Computed values

When the 14 O atoms (those within 4 Å of the defect) at an O vacancy holding one H (charge +1; as H on metal; the missing O was bonded to 3 Ga; nearest metals Ga at 1.9 Å, Ga at 2.2 Å, Ga at 2.6 Å, Ga at 2.7 Å and Ga at 2.9 Å) in a-Ga2O3 is calculated with r2SCAN (remark: not checked against measurements; a learned potential made the glass; without the cell's charged background, about 0.2 eV higher per unit of positive charge), the average initial-state O 1s core-level binding energy shift relative to the same atoms in the defect-free structure is 0.16 eV. We ran r2SCAN on the 15 O atoms (those within 4 Å of the defect) at an O vacancy holding one H (charge -1; as H on metal; the missing O was bonded to 2 In, 1 Ga and 1 Zn; nearest metals Ga at 1.6 Å, In at 2.1 Å, In at 2.2 Å, Zn at 2.9 Å and Zn at 3.0 Å) in amorphous InGaZnO_x (In/Ga/Zn molar ratio 3/2/1) (remark: not checked against measurements; a learned potential made the glass; it may ionize in a larger cell; metals trap two of the electrons, and in HSE06 such forms are almost never as stable as charge +1; without the cell's charged background, about 0.2 eV higher per unit of positive charge) and found that its average initial-state O 1s core-level binding energy shift relative to the same atoms in the defect-free structure is -0.17 eV. When the 13 non-hydroxyl O atoms (those within 4 Å of the defect) at interstitial H (charge +1; as a hydroxyl; nearest metals Zn at 2.2 Å, Ga at 2.5 Å, Zn at 2.5 Å, Zn at 2.9 Å and Ga at 3.0 Å) in a-GaZnO (Ga:Zn = 1:2) is calculated with r2SCAN (remark: not checked against measurements; a learned potential made the glass; without the cell's charged background, about 0.2 eV higher per unit of positive charge), the average initial-state O 1s core-level binding energy shift relative to the same atoms in the defect-free structure is 0.21 eV. We ran r2SCAN on the 11 non-hydroxyl O atoms (those within 4 Å of the defect) at interstitial H (charge +1; as a hydroxyl; nearest metals Zn at 2.4 Å, Zn at 2.6 Å, In at 2.7 Å, In at 2.9 Å and In at 2.9 Å) in a-InZnO (In:Zn = 2:1) (remark: not checked against measurements; a learned potential made the glass; without the cell's charged background, about 0.2 eV higher per unit of positive charge) and found that its average initial-state O 1s core-level binding energy shift relative to the same atoms in the defect-free structure is 0.12 eV. When the 14 O atoms (those within 4 Å of the defect) at interstitial H (charge -1; as H on metal; nearest metals In at 1.8 Å, In at 2.1 Å, Zn at 3.0 Å, In at 3.1 Å and In at 3.4 Å) in amorphous InGaZnO_x (In/Ga/Zn molar ratio 4/1/1) is calculated with r2SCAN (remark: not checked against measurements; a learned potential made the glass; usually not the lowest form at this charge; without the cell's charged background, about 0.2 eV higher per unit of positive charge), the average initial-state O 1s core-level binding energy shift relative to the same atoms in the defect-free structure is -0.11 eV. When the 11 O atoms (those within 4 Å of the defect) at an O vacancy (charge 0; the missing O was bonded to 2 Ga and 1 Zn; nearest metals Zn at 1.5 Å, Ga at 1.6 Å, Ga at 1.8 Å, Ga at 3.1 Å and Ga at 3.3 Å) in a-GaZnO (Ga:Zn = 2:1) is calculated with r2SCAN (remark: not checked against measurements; a learned potential made the glass), the average initial-state O 1s core-level binding energy shift relative to the same atoms in the defect-free structure is -0.14 eV. When the 12 non-hydroxyl O atoms (those within 4 Å of the defect) at interstitial H (charge -1; as a hydroxyl; nearest metals Ga at 2.4 Å, In at 2.5 Å, In at 2.6 Å, Ga at 2.6 Å and Ga at 2.8 Å) in a-InGaO (In:Ga = 1:1) is calculated with r2SCAN (remark: not checked against measurements; a learned potential made the glass; it may ionize in a larger cell; metals trap two of the electrons, and in HSE06 such forms are almost never as stable as charge +1; includes a lasting rearrangement of the glass; without the cell's charged background, about 0.2 eV higher per unit of positive charge), the average initial-state O 1s core-level binding energy shift relative to the same atoms in the defect-free structure is -0.08 eV. When the 11 O atoms (those within 4 Å of the defect) at interstitial H (charge -1; as H on metal; nearest metals Ga at 1.8 Å, In at 1.9 Å, Ga at 2.8 Å, Ga at 3.0 Å and Zn at 3.2 Å) in amorphous InGaZnO_x (In/Ga/Zn molar ratio 1/4/1) is calculated with r2SCAN (remark: not checked against measurements; a learned potential made the glass; usually not the lowest form at this charge; without the cell's charged background, about 0.2 eV higher per unit of positive charge), the average initial-state O 1s core-level binding energy shift relative to the same atoms in the defect-free structure is -0.24 eV. When the 13 O atoms (those within 4 Å of the defect) at an O vacancy (charge 0; the missing O was bonded to 2 In, 1 Ga and 1 Zn; nearest metals Ga at 2.2 Å, Zn at 2.2 Å, In at 2.3 Å, In at 2.6 Å and In at 3.0 Å) in amorphous InGaZnO_x (In/Ga/Zn molar ratio 2/1/1) is calculated with r2SCAN (remark: not checked against measurements; a learned potential made the glass; includes a lasting rearrangement of the glass), the average initial-state O 1s core-level binding energy shift relative to the same atoms in the defect-free structure is 0.19 eV. We ran r2SCAN on the 15 O atoms (those within 4 Å of the defect) at an O vacancy holding one H (charge -1; as H on metal; the missing O was bonded to 1 In and 2 Ga; nearest metals Ga at 1.5 Å, In at 1.6 Å, Ga at 2.3 Å, Ga at 3.3 Å and In at 3.4 Å) in a-InGaO (In:Ga = 1:2) (remark: not checked against measurements; a learned potential made the glass; metals trap two of the electrons, and in HSE06 such forms are almost never as stable as charge +1; without the cell's charged background, about 0.2 eV higher per unit of positive charge) and found that its average initial-state O 1s core-level binding energy shift relative to the same atoms in the defect-free structure is -0.04 eV. When the 12 O atoms (those within 4 Å of the defect) at an O vacancy (charge 0; the missing O was bonded to 1 Ga and 3 Zn; nearest metals Zn at 1.6 Å, Ga at 1.6 Å, Zn at 1.8 Å, Ga at 3.0 Å and Zn at 3.0 Å) in amorphous Ga-Zn oxide (Ga:Zn = 1:1) is calculated with r2SCAN (remark: not checked against measurements; a learned potential made the glass), the average initial-state O 1s core-level binding energy shift relative to the same atoms in the defect-free structure is -0.08 eV. We ran r2SCAN on the 12 O atoms (those within 4 Å of the defect) at an O vacancy (charge 0; the missing O was bonded to 3 In and 2 Zn; nearest metals Zn at 1.6 Å, In at 1.9 Å, In at 2.4 Å, Zn at 2.4 Å and In at 2.7 Å) in a-InZnO (In:Zn = 1:2) (remark: not checked against measurements; a learned potential made the glass; includes a lasting rearrangement of the glass) and found that its average initial-state O 1s core-level binding energy shift relative to the same atoms in the defect-free structure is -0.06 eV. When the 19 O atoms (those within 4 Å of the defect) at an O vacancy with one H 3.6 Å away (charge -1; as H on metal; the missing O was bonded to 2 In and 2 Zn; the metals nearest to the vacant site are In at 1.8 Å, In at 2.1 Å, Zn at 2.3 Å, Zn at 2.4 Å and In at 3.5 Å) in amorphous InGaZnO_x (In/Ga/Zn molar ratio 1/1/4) is calculated with r2SCAN (remark: not checked against measurements; a learned potential made the glass; it may ionize in a larger cell; metals trap two of the electrons, and in HSE06 such forms are almost never as stable as charge +1; without the cell's charged background, about 0.2 eV higher per unit of positive charge), the average initial-state O 1s core-level binding energy shift relative to the same atoms in the defect-free structure is -0.10 eV. When the 13 O atoms (those within 4 Å of the defect) at interstitial H (charge -1; as H on metal; nearest metals Ga at 1.6 Å, Zn at 1.8 Å, Ga at 3.1 Å, In at 3.2 Å and Ga at 3.3 Å) in amorphous InGaZnO_x (In/Ga/Zn molar ratio 1/3/2) is calculated with r2SCAN (remark: not checked against measurements; a learned potential made the glass; usually not the lowest form at this charge; without the cell's charged background, about 0.2 eV higher per unit of positive charge), the average initial-state O 1s core-level binding energy shift relative to the same atoms in the defect-free structure is -0.06 eV. When the 11 O atoms (those within 4 Å of the defect) at an O vacancy (charge +2; the missing O was bonded to 2 In and 2 Zn; nearest metals In at 2.4 Å, In at 2.7 Å, Zn at 2.7 Å, Zn at 2.7 Å and Zn at 2.7 Å) in a-InZnO (In:Zn = 1:1) is calculated with r2SCAN (remark: not checked against measurements; a learned potential made the glass; without the cell's charged background, about 0.2 eV higher per unit of positive charge), the average initial-state O 1s core-level binding energy shift relative to the same atoms in the defect-free structure is 0.18 eV. We ran r2SCAN on the 15 O atoms (those within 4 Å of the defect) at an O vacancy holding one H (charge -1; as H on metal; the missing O was bonded to 3 In and 1 Ga; nearest metals In at 1.9 Å, In at 2.0 Å, Ga at 2.1 Å, In at 2.7 Å and Ga at 3.7 Å) in a-InGaO (In:Ga = 3:1) (remark: not checked against measurements; a learned potential made the glass; it may ionize in a larger cell; metals trap two of the electrons, and in HSE06 such forms are almost never as stable as charge +1; without the cell's charged background, about 0.2 eV higher per unit of positive charge) and found that its average initial-state O 1s core-level binding energy shift relative to the same atoms in the defect-free structure is 0.06 eV. When the 12 O atoms (those within 4 Å of the defect) at an O vacancy (charge +2; the missing O was bonded to 2 In and 1 Zn; nearest metals Zn at 2.1 Å, In at 2.5 Å, In at 2.5 Å, Zn at 2.6 Å and In at 3.4 Å) in a-InZnO (In:Zn = 5:1) is calculated with r2SCAN (remark: not checked against measurements; a learned potential made the glass; without the cell's charged background, about 0.2 eV higher per unit of positive charge), the average initial-state O 1s core-level binding energy shift relative to the same atoms in the defect-free structure is 0.09 eV. We ran r2SCAN on the 13 O atoms (those within 4 Å of the defect) at an O vacancy (charge 0; the missing O was bonded to 1 In and 2 Ga; nearest metals Ga at 1.3 Å, Ga at 1.8 Å, In at 2.4 Å, Ga at 3.3 Å and Ga at 3.6 Å) in a-InGaO (In:Ga = 1:5) (remark: not checked against measurements; a learned potential made the glass) and found that its average initial-state O 1s core-level binding energy shift relative to the same atoms in the defect-free structure is -0.05 eV. We ran r2SCAN on the 13 O atoms (those within 4 Å of the defect) at an O vacancy (charge 0; the missing O was bonded to 2 Ga and 1 Zn; nearest metals Ga at 1.0 Å, Ga at 2.0 Å, Zn at 2.4 Å, Zn at 3.1 Å and Zn at 3.6 Å) in amorphous In-Ga-Zn oxide (In:Ga:Zn = 1:3:6) (remark: not checked against measurements; a learned potential made the glass) and found that its average initial-state O 1s core-level binding energy shift relative to the same atoms in the defect-free structure is -0.06 eV.